Simulation summary

PBE+D3 gives a Zn substitutional on B in c-BN (x_Zn = 6.25%) (remark: doubtful: the moment doesn't fit the electron count, so bands are partly filled on this k-mesh) a net μ_spin per cell of 0.552 μB and a maximum spin magnetic moment on a single atom of 0.066 μB.
DFT (PBE) gives an In substitutional on Ge in ordered Ge0.4Si0.6O2 (C2) (1 of 4 replaced) a net μ_spin per cell of 1 μB and a maximum spin magnetic moment on a single atom of 0.172 μB.
DFT (PBE) predicts that a Ni substitutional on Pd in Pd2Eu (Fd-3m) (x_Ni = 25%) has a net μ_spin per cell of 13.88 μB and a maximum spin magnetic moment on a single atom of 6.717 μB.
DFT (PBEsol) gives an As substitutional on S (site 1 of 2) in Cd3SSe2 (Cm) (1 of 6 replaced) (remark: doubtful) a net μ_spin per cell of 0.357 μB and a maximum spin magnetic moment on a single atom of 0.073 μB.
DFT (r2SCAN) predicts that a neutral Y-site vacancy (site 1 of 2) in NbTaY2O8 (C2) (simulation box of 24 atoms) has a net μ_spin per cell of 3 μB and a maximum spin magnetic moment on a single atom of 0.568 μB.
rev-vdW-DF2 gives a Bi substitutional on Te (site 1 of 3) in MoWSTe3 (P3m1) (1 of 12 replaced) (remark: doubtful: the moment doesn't fit the electron count, so bands are partly filled on this k-mesh) a net μ_spin per cell of 0.628 μB and a maximum spin magnetic moment on a single atom of 0.080 μB.
rev-vdW-DF2 gives a neutral S-site vacancy (site 2 of 2) in Mo4S2Se3Te3 (P3m1) (simulation box of 36 atoms) (remark: doubtful) a net μ_spin per cell of 0.144 μB and a maximum spin magnetic moment on a single atom of 0.036 μB.
DFT (LDA) gives a neutral In-on-P antisite defect (site 1 of 3) in ordered InP0.75As0.25 (R3m) (simulation box of 32 atoms) a net μ_spin per cell of 0.000 μB and a maximum spin magnetic moment on a single atom of 0.000 μB.
DFT (r2SCAN) gives a neutral Br-site vacancy in a sheet of TiPBr (simulation box of 36 atoms) (remark: doubtful) a net μ_spin per cell of 1 μB.
DFT (PBE) predicts that a N substitutional on C in zinc-blende TiC (F-43m) (x_N = 25%) (remark: doubtful) has a net μ_spin per cell of 0.002 μB and a maximum spin magnetic moment on a single atom of 0.000 μB.
DFT (PBEsol) gives N substituting for O (next to 2 Ti) in HfTiO4 (Pmc21) (12.5% N) a net μ_spin per cell of 1 μB and a maximum spin magnetic moment on a single atom of 0.515 μB.
DFT (LDA) gives a neutral P self-interstitial in 3C-GaP (simulation box of 32 atoms) (remark: doubtful) a net μ_spin per cell of 0.000 μB and a maximum spin magnetic moment on a single atom of 0.000 μB.
DFT (r2SCAN) gives a Cd substitutional on Li in MnLiF3 (R-3) (1 of 8 replaced) a net μ_spin per cell of 0.999 μB and a maximum spin magnetic moment on a single atom of 4.607 μB.
DFT (PBEsol) gives V substituting for Pt in vacancy-ordered double perovskite Cs2PtBr6 (Fm-3m) (1 in 4) a net μ_spin per cell of 0.997 μB and a maximum spin magnetic moment on a single atom of 1.069 μB.
DFT (PBE) gives an Ag substitutional on Hg in MnHgO3 (Pm-3m) (x_Ag = 12.5%) a net μ_spin per cell of 22.96 μB and a maximum spin magnetic moment on a single atom of 2.290 μB.
DFT (PBEsol) gives a neutral Ga-on-P antisite defect (next to 3 Al and 1 Ga) in Al2GaInP4 (R3m) (simulation box of 32 atoms) (remark: doubtful) a net μ_spin per cell of 0.148 μB and a maximum spin magnetic moment on a single atom of 0.023 μB.